DFT results

We ran r2SCAN+D4 on AlIMoO<sub>7</sub> [P3, no. 143] and found that its crystallographic density D<sub>x</sub> is 3.93 g/cm³ and its signed distance to the hull of all other phases (positive above) is 54 meV atom⁻¹.
When PdPt<sub>2</sub>Y [P4/mmm, no. 123] is calculated with r²SCAN, the crystallographic density D<sub>x</sub> is 14.14 g/cm³, the signed distance to the hull of all other phases (positive above) is -5 meV atom⁻¹, the atomization energy per atom is 5.91 eV/atom and the DOS(E<sub>F</sub>) is 0.61 per eV per atom.
We ran r²SCAN on AuCuLiSn [P-3m1, no. 164] and found that its crystallographic density D<sub>x</sub> is 9.45 g/cm³, its signed distance to the hull of all other phases (positive above) is 50 meV atom⁻¹, its atomization energy per atom is 3.31 eV/atom and its DOS(E<sub>F</sub>) is 0.21 per eV per atom.
When AlMn<sub>9</sub> [Pmc2<sub>1</sub>, no. 26] is calculated with r²SCAN, the crystallographic density D<sub>x</sub> is 5.91 g/cm³, the signed distance to the hull of all other phases (positive above) is 5 meV atom⁻¹, the atomization energy per atom is 3.33 eV/atom and the DOS(E<sub>F</sub>) is 0.65 per eV per atom.
When BGdLi<sub>3</sub>Rh<sub>5</sub> [P2/m, no. 10] is calculated with r²SCAN, the crystallographic density D<sub>x</sub> is 8.46 g/cm³, the atomization energy per atom is 4.51 eV/atom and the DOS(E<sub>F</sub>) is 0.48 per eV per atom.
When ferric oxide [C2, no. 5] is calculated with r2SCAN+U, the crystallographic density D<sub>x</sub> is 4.86 g/cm³. In experiments on Fe2O3 (hematite, R-3c), the density is 5.1 g/cm³.
When I<sub>3</sub>Ra<sub>5</sub>SbSn [Cm, no. 8] is calculated with r2SCAN+rVV10, the crystallographic density D<sub>x</sub> is 5.91 g/cm³, the signed distance to the hull of all other phases (positive above) is 21 meV atom⁻¹ and the atomization energy per atom is 3.31 eV/atom.
When VF2 [P42/mnm] is calculated with GGA-PBE, the crystallographic density D<sub>x</sub> is 3.87 g/cm³, the signed distance to the hull of all other phases (positive above) is 102 meV atom⁻¹ and the atomization energy per atom is 5.02 eV/atom. In the lab, it shows a density of 3960 kg/m³, or 3.96 g/cm³ (tetragonal).
When ReSiY [Pnma, no. 62] is calculated with r²SCAN, the crystallographic density D<sub>x</sub> is 9.05 g/cm³, the signed distance to the hull of all other phases (positive above) is 86 meV atom⁻¹, the atomization energy per atom is 6.00 eV/atom and the DOS(E<sub>F</sub>) is 0.25 per eV per atom.
When hexagonal strontium nickelate [P6<sub>3</sub>/mmc, no. 194] is calculated with r2SCAN+U, the crystallographic density D<sub>x</sub> is 5.44 g/cm³.
When CsMnCrSe2 [Cccm] is calculated with r²SCAN, the crystallographic density D<sub>x</sub> is 4.97 g/cm³, the signed distance to the hull of all other phases (positive above) is 31 meV atom⁻¹ and the atomization energy per atom is 3.50 eV/atom.
When C<sub>2</sub>V<sub>3</sub> [Fddd, no. 70] is calculated with r²SCAN, the crystallographic density D<sub>x</sub> is 5.72 g/cm³, the signed distance to the hull of all other phases (positive above) is 26 meV atom⁻¹, the atomization energy per atom is 6.44 eV/atom and the DOS(E<sub>F</sub>) is 0.68 per eV per atom.
We ran r²SCAN on LiCuO2 [C2/m] and found that its crystallographic density D<sub>x</sub> is 4.58 g/cm³, its signed distance to the hull of all other phases (positive above) is 26 meV atom⁻¹ and its atomization energy per atom is 4.04 eV/atom.
When AsNa<sub>7</sub>Sn [P3m1, no. 156] is calculated with GGA-PBE, the crystallographic density D<sub>x</sub> is 2.46 g/cm³, the signed distance to the hull of all other phases (positive above) is 60 meV atom⁻¹, the atomization energy per atom is 1.74 eV/atom and the DOS(E<sub>F</sub>) is 0.21 per eV per atom.
We ran r²SCAN on Pb3(PO4)2 [C2/c] and found that its crystallographic density D<sub>x</sub> is 6.80 g/cm³, its signed distance to the hull of all other phases (positive above) is -18 meV atom⁻¹ and its atomization energy per atom is 4.99 eV/atom. Experimentally, Pb3(PO4)2 (C2/c) has a density of 7.38 g/cm³ (low-temperature monoclinic, single crystal, directly measured density).
When scheelite-type europium(II) tungstate is calculated with r²SCAN, the crystallographic density D<sub>x</sub> is 7.82 g/cm³, the signed distance to the hull of all other phases (positive above) is -102 meV atom⁻¹ and the atomization energy per atom is 6.45 eV/atom.
When rubidium perchlorate [I-42m, no. 121] is calculated with rev-vdW-DF2, the crystallographic density D<sub>x</sub> is 2.66 g/cm³. As measured, RbClO4 (Pnma) has a density of 3.01 g/cm³.
When Co<sub>2</sub>O<sub>6</sub>U [P-31m, no. 162] is calculated with r2SCAN+U, the crystallographic density D<sub>x</sub> is 8.04 g/cm³ and the signed distance to the hull of all other phases (positive above) is 44 meV atom⁻¹.
We ran r2SCAN+rVV10 on CCl<sub>2</sub>La<sub>2</sub> [R-3m, no. 166] and found that its crystallographic density D<sub>x</sub> is 4.60 g/cm³, its signed distance to the hull of all other phases (positive above) is 158 meV atom⁻¹ and its atomization energy per atom is 5.44 eV/atom.
When KNaSi<sub>8</sub> [P2<sub>1</sub>/c, no. 14] is calculated with r2SCAN+rVV10, the crystallographic density D<sub>x</sub> is 1.99 g/cm³, the signed distance to the hull of all other phases (positive above) is 81 meV atom⁻¹ and the atomization energy per atom is 4.03 eV/atom.
When CCl<sub>2</sub>N<sub>2</sub>S<sub>2</sub> [Cmme, no. 67] is calculated with r2SCAN+D4, the crystallographic density D<sub>x</sub> is 2.05 g/cm³ and the signed distance to the hull of all other phases (positive above) is 237 meV atom⁻¹.
When KNaO<sub>6</sub>U<sub>2</sub> [Pmc2<sub>1</sub>, no. 26] is calculated with r2SCAN+U, the crystallographic density D<sub>x</sub> is 6.95 g/cm³ and the signed distance to the hull of all other phases (positive above) is 20 meV atom⁻¹.
We ran r²SCAN on La2Mn2O3S2 [I4/mmm] and found that its crystallographic density D<sub>x</sub> is 5.46 g/cm³, its signed distance to the hull of all other phases (positive above) is 7 meV atom⁻¹ and its atomization energy per atom is 5.78 eV/atom.
When BiGe<sub>3</sub>InTe<sub>5</sub> [R3m, no. 160] is calculated with r2SCAN+rVV10, the crystallographic density D<sub>x</sub> is 6.73 g/cm³, the signed distance to the hull of all other phases (positive above) is 87 meV atom⁻¹, the atomization energy per atom is 3.11 eV/atom and the DOS(E<sub>F</sub>) is 0.00 per eV per atom.